r2SCAN+rVV10 gives a MgGeAs<sub>2</sub>(110)/CaO(100) junction a W<sub>sep</sub> of 0.537 J/m2, a shortest interatomic distance across the interface of 2.01 Å and an interfacial dipole energy of 1.97 eV. r2SCAN+rVV10 predicts that a TiTe<sub>2</sub>(0001)/KI(100) junction has a shortest interatomic distance across the interface of 3.76 Å and an interfacial dipole energy of 0.251 eV. r2SCAN+rVV10 predicts that Pnnm CrB4(100) on Imma Zn2SnO4(001) [spinel (100)] (remark: this method failed a lab check: work of separation) has a W<sub>sep</sub> of 3.23 J/m2. r2SCAN+rVV10 gives a Ba<sub>3</sub>V<sub>2</sub>O<sub>8</sub>(01-12)/Ge(110) junction a W<sub>sep</sub> of 0.771 J/m2, a shortest interatomic distance across the interface of 2.00 Å and an interfacial dipole energy of -2.27 eV.